Computed values

Task: estimate the r2SCAN+rVV10 with HSE06 band edges result for Sc on B's site in h-BN in P63/mmc (remark: less sure for a partly filled d or f shell; may be too deep; the host's gap may be too narrow).
Answer: trap level Et − Ev (0/-) 4.97 eV and trap depth Ec − Et (0/-) 0.55 eV

Q: What does DFT (r2SCAN) give for Mg at the Σ11 (113)[1-10] symmetric tilt grain boundary in fcc Rh (substituting for Rh 2.3 Å from the boundary plane, one solute atom per 0.84 nm²) (remark: this method missed its lab check)?
A: The E_seg relative to a substitutional site in bulk Rh (negative if bound) is 0.03 eV.